Calculated properties

[DFT (r2SCAN)] La1 Sc2 Zn1 (P4/mmm, #123), point defect Zr_Sc, 1 out of 16: substitution energy = 0.31 eV
[DFT (r2SCAN)] Fe7Co (I4/mmm), Pt substituting for Fe (site 1 of 3), 1 in 28 (remark: doubtful: it includes the strain energy of another functional's geometry): substitution energy = -1.13 eV
[optPBE-vdW] Ca2 Ni1 Sn2 (C2/m, #12), point defect As_Sn (9-fold site), 1 out of 12 (remark: doubtful: it includes the strain energy of another functional's geometry): substitution energy = -0.90 eV
[DFT-PBEsol] Au1 Ge1 Zn1 (F-43m, #216), point defect Mg_Zn, 1 out of 8: substitution energy = -0.77 eV
[DFT (LDA)] Hf2SnS4Se2 (P-3m1), Te substituting for Se, 1 in 8 (remark: doubtful: it includes the strain energy of another functional's geometry): substitution energy = 0.77 eV
[DFT-PBEsol] Co5 Nb1 (C2/c, #15), point defect Ru_Co (next to 10 Co and 2 Nb), 1 out of 30: substitution energy = 0.10 eV
[HSE06+D3(BJ)] Hf3 S5 Te1 (P3m1, #156), point defect Cl_S (site 3 of 5), 1 out of 20: substitution energy = 0.43 eV
[hybrid DFT (HSE06)] Mg2 Sc1 Zn1 (P4mm, #99), point defect Al_Zn, 1 out of 8: substitution energy = 0.05 eV
[r²SCAN+SOC] Ta3NbMo4 (P4/mmm), Ti substituting for Nb, 1 in 4 (remark: doubtful: it includes the strain energy of another functional's geometry): substitution energy = 0.22 eV
[PET-MAD-S 1.6 (machine-learned potential)] Ge1 La1 Pd2 Sb1 (Cmme, #67), point defect Sn_Ge, 1 out of 6: substitution energy = 0.19 eV
[DFT (LDA)] Mg1 Sc1 Se2 (P-3m1, #164), point defect N_Se (next to 3 Mg and 3 Sc), 1 out of 18 (remark: doubtful: it includes the strain energy of another functional's geometry): substitution energy = 0.30 eV
[DFT (r2SCAN)] infinite-layer SrCuO2 (P4/mmm), Ca substituting for Sr, 1 in 8: substitution energy = -0.16 eV
[DFT-PBEsol] Ge7 S2 Te5 (Cm, #8), point defect Bi_Te (site 3 of 5), 1 out of 15 (remark: doubtful: it relaxed to a cell whose proportions differ from the given one's by over 8%): substitution energy = 1.09 eV
[hybrid DFT (HSE06)] Ba3 O7 Ta2 (I4/mmm, #139), point defect Y_Ta, 1 out of 4 (remark: doubtful: it includes the strain energy of another functional's geometry): substitution energy = -3.25 eV
[PET-MAD-S 1.6+D3(BJ) (machine-learned potential)] ordered ZnS₀.₂Te₀.₈ (Cm, #8), point defect I_Te (site 2 of 2), 1 out of 12: substitution energy = 0.35 eV
[DFT (r2SCAN)] diplatinum silicide (P31m, #157), point defect Ni_Pt (11-fold site), 1 out of 18 (remark: doubtful: it includes the strain energy of another functional's geometry): substitution energy = 0.26 eV
[hybrid DFT (HSE06)] Ba1 In9 Rh2 (P6/mmm, #191), point defect Hg_In (10-fold site), 1 out of 18: substitution energy = 0.09 eV
[rVV10] rhenium dioxide trifluoride (P2₁/c, #14), point defect N_O (site 2 of 2), 1 out of 16 (remark: doubtful: the cell isn't fully relaxed): substitution energy = 4.52 eV
[optPBE-vdW] Ca2 Co1 Cu1 N2 (Pmmm, #47), point defect Ir_Co, 1 out of 4 (remark: doubtful: it includes the strain energy of another functional's geometry): substitution energy = 0.01 eV
[AM05] As1 Au2 Ba4 P1 (P2/m, #10), point defect Te_P, 1 out of 4 (remark: doubtful: it includes the strain energy of another functional's geometry): substitution energy = -1.12 eV
[r²SCAN+D3(BJ)-ATM] Al1 Cu2 Te4 Zn1 (I-42m, #121), point defect S_Te, 1 out of 16: substitution energy = -0.75 eV
[r²SCAN+SOC] B2 Ga1 In1 Nb4 (P-6m2, #187), point defect Zn_Ga, 1 out of 4: substitution energy = 0.87 eV
[rVV10] Mo2 Se8 Ta1 W1 (Imm2, #44), point defect Nb_Mo, 1 out of 4: substitution energy = -0.58 eV
[hybrid DFT (HSE06)] Cd3 Mg2 S4 Te1 (I-4m2, #119), point defect Au_Cd (next to 4 S), 1 out of 15 (remark: doubtful: the cell isn't fully relaxed): substitution energy = 2.87 eV